DFT results

Formula & Space group & Theory & Result \\
\hline
zirconium nickel germanide ZrNiGe$_{2}$ & P4/nmm & r2SCAN meta-GGA & shortest Ni–Ge distance 2.38 Å; first-neighbor distance r(Ge–Ge) 2.67 Å; shortest Zr–Ge distance 2.82 Å \\
Fe$_{6}$BP & C2 & r2SCAN meta-GGA & shortest Fe–B distance 2.14 Å; shortest Fe–P distance 2.26 Å \\
CsLuS2 & P63/mmc & r2SCAN+rVV10 & shortest Lu–S distance 2.71 Å; shortest Cs–S distance 3.43 Å \\
ScCr2S4 & Imma & r2SCAN meta-GGA & shortest Cr–S distance 2.37 Å; shortest Sc–S distance 2.54 Å \\